Computed values

With r2SCAN meta-GGA, we obtain for Sr3Zn4 (Cmcm) a permittivity at 633 nm (ε1) of -8.9 and a permittivity at 633 nm (ε2) of 13.

Calculations on Ba2IrPtSr6 (Fm-3m) with r2SCAN meta-GGA yield a mean Bader basin volume (Ba) of 52.0 Å³, a mean Bader basin volume (Sr) of 31.1 Å³, a mean Bader basin volume (Ir) of 61.5 Å³ and a mean Bader basin volume (Pt) of 57.6 Å³.

With HSE06 hybrid DFT, we obtain for AlI4Tl (P21/c) a calculated band gap of 4.27 eV.

Calculations on Mo12P7 (P-6) with r2SCAN meta-GGA yield a states at the Fermi level per eV per atom of its element (Mo 4d) of 0.74 and a states at the Fermi level per eV per atom of its element (P 3p) of 0.12.

Calculations on Ca2In8Pd (P4/mmm) with r2SCAN meta-GGA yield a plasma frequency of 5.34 eV, a rms Fermi velocity of 8.20 ×10⁵ m/s, a resistivity times mean free path of 15.2 ×10⁻¹⁶ Ω m², a lowest plasma frequency of 4.65 eV, a highest plasma frequency of 5.65 eV and a resistivity times mean free path along best axis of 14.1 ×10⁻¹⁶ Ω m².

Calculations on AsBiCa2O6 (Cmc21) with r2SCAN meta-GGA yield a field gradient Vzz (Ca) of -2.63 ×10²¹ V/m², a field gradient's asymmetry (Ca) of 0.92, a quadrupole coupling size (Ca) of 2.59 MHz, a highest NQR line (Ca) of 0.505 MHz, a field gradient Vzz (Bi) of -32.7 ×10²¹ V/m² and a field gradient's asymmetry (Bi) of 0.24.

With r2SCAN meta-GGA, we obtain for Al2CoCrRh2Ti2 (P-4m2) a nearest neighbours (Co–Al) of 2.58 Å, a nearest neighbours (Rh–Al) of 2.58 Å, a nearest neighbours (Ti–Co) of 2.59 Å, a nearest neighbours (Ti–Rh) of 2.59 Å and a nearest neighbours (Ti–Cr) of 2.63 Å.

Calculations on InPd2Sr5 (I4/mcm) with r2SCAN meta-GGA yield a reflectance (450 nm) of 52 %, a reflectance (550 nm) of 54 %, a reflectance (633 nm) of 55 % and a reflectance (650 nm) of 55 %.

Calculations on Li3NpSb2Se6 (C2/m) with r2SCAN shifted to the HSE06 gap yield a refractive index at long wavelengths of 3.11, an electronic permittivity of 9.65, a refractive index at 589 nm of 3.63, a birefringence at long wavelengths of 0.179, a birefringence at 589 nm of 0.295 and an onset of direct absorption at 1 per μm of 2.28 eV.

Calculations on O7Rb2Se3 (P-1) with r2SCAN + spin-orbit coupling yield a valence spin splitting of 0.00 meV, a valence spin splitting coefficient α of 0.00 eV Å, a conduction spin splitting of 0.00 meV and a conduction spin splitting coefficient α of 0.00 eV Å.

With r2SCAN meta-GGA, we obtain for AlLa4Pd (P21/m) a resistivity times mean free path along worst axis of 26.7 ×10⁻¹⁶ Ω m².

With r2SCAN meta-GGA, we obtain for Au3Ba2Zn (Fmmm) an interband ε2 (0.5 eV) of 25, an interband ε2 (0.75 eV) of 16, an interband ε2 (1 eV) of 15, an interband ε2 (1.25 eV) of 17, an interband ε2 (1.5 eV) of 14 and an interband ε2 (2 eV) of 14.

With r2SCAN meta-GGA, we obtain for GeRh2V (Cmcm) an electrons per atom (filled shells, Rh 4d) of 8.3, a band centre from the Fermi level (filled shells, Rh 4d) of -3.13 eV, an electrons per atom (filled shells, V 3d) of 3.7, a band centre from the Fermi level (filled shells, V 3d) of -2.11 eV, an electrons per atom (filled shells, Ge 4s) of 1.4 and a band centre from the Fermi level (filled shells, Ge 4s) of -9.71 eV.

With r2SCAN meta-GGA, we obtain for BBr2C2La3 (Pnma) a nearest neighbours (B–C) of 1.48 Å, a nearest neighbours (La–C) of 2.49 Å, a nearest neighbours (La–B) of 2.69 Å and a nearest neighbours (La–Br) of 3.12 Å.

With r2SCAN meta-GGA, we obtain for Al3Ca3CuGe2 (P-62m) a quadrupole coupling size (Cu) of 7.30 MHz, a highest NQR line (Cu) of 3.65 MHz, a field gradient Vzz (Al) of -1.24 ×10²¹ V/m², a field gradient's asymmetry (Al) of 0.19, a quadrupole coupling size (Al) of 4.38 MHz and a highest NQR line (Al) of 1.31 MHz.

Calculations on Ba3MnO15Ta4 (P4/mbm) with r2SCAN+U shifted to the HSE06 gap yield a refractive index at 589 nm (across c) of 2.24 and a refractive index at 589 nm (along c) of 2.39.

With r2SCAN meta-GGA, we obtain for IrRhSi2Zn4 (P-6m2) a wavelength (dip in reflectance) of 540 nm and a reflectance (dip in reflectance) of 40 %.

Calculations on P3PdSi2 (Imm2) with r2SCAN meta-GGA yield an elastic constant (C11) of 190 GPa, an elastic constant (C12) of 45.0 GPa, an elastic constant (C13) of 76.4 GPa, an elastic constant (C22) of 200 GPa, an elastic constant (C23) of 88.2 GPa and an elastic constant (C33) of 173 GPa.

With r2SCAN meta-GGA, we obtain for CaLa2Pt2 (P4/mbm) an interband ε2 (3 eV) of 11 and an interband ε2 (5 eV) of 7.4.

With r2SCAN meta-GGA, we obtain for IrMgO6Sr (P312) a mean spins with what they induce (Ir) of 0.97 μB.

Calculations on Cu2PdGeS4 (I-42m) with r2SCAN meta-GGA yield an interband ε2 (3 eV) of 3.3 and an interband ε2 (5 eV) of 8.4.

With r2SCAN+U, we obtain for CoSeO4·H2O (C2/c) a largest spin moment within a sphere of 2.62 μB and a best other order less best altermagnet of -4.1 meV per magnetic atom.

Calculations on Hf4InRh (P4/mmm) with r2SCAN meta-GGA yield a mean Bader charge (Hf) of 0.67 e, a mean Bader charge (Rh) of -1.73 e and a mean Bader charge (In) of -0.94 e.

Calculations on C4H4N8 (P21/c) with r2SCAN+rVV10 yield a hole mass (at 8° from the normal to the bc plane) of 2.2 m_e, a hole mass (along b) of 5.9 m_e and a hole mass (at 8° from c) of 6.5 m_e.

With r2SCAN+rVV10, we obtain for HI2Pa (P63/mmc) a net magnetic moment of 0.00 μB/atom.

With r2SCAN meta-GGA, we obtain for MoRhZr6 (I4/mmm) a volume of 20.5 Å³/atom.

Calculations on Al3CoGe2Hf3 (P-62m) with r2SCAN meta-GGA yield a nearest neighbours (Co–Al) of 2.48 Å, a nearest neighbours (Hf–Co) of 2.60 Å and a nearest neighbours (Al–Ge) of 2.61 Å.

With r2SCAN meta-GGA, we obtain for Mg2S3Y (P-3m1) an electrons per atom (filled shells, Y 4d) of 2.2, an electrons per atom (filled shells, S 3p) of 5.2 and a band centre from the Fermi level (filled shells, S 3p) of -5.31 eV.

With r2SCAN meta-GGA, we obtain for RhZn2Zr3 (P4/mmm) an interband ε2 (0.5 eV) of 65, an interband ε2 (0.75 eV) of 47, an interband ε2 (1 eV) of 31, an interband ε2 (1.25 eV) of 33, an interband ε2 (1.5 eV) of 35 and an interband ε2 (2 eV) of 23.

Calculations on Cl6CoTlV (C2) with HSE06 hybrid DFT yield a sizes of the largest moments within atomic spheres (Co) of 2.67 μB and a sizes of the largest moments within atomic spheres (V) of 1.75 μB.

With r2SCAN meta-GGA, we obtain for Mg2NbPd3 (P4/mmm) a volume of 15.8 Å³/atom.

With r2SCAN meta-GGA, we obtain for Al3HfSc5 (P63/mcm) a states at the Fermi level of 0.88 per eV per atom.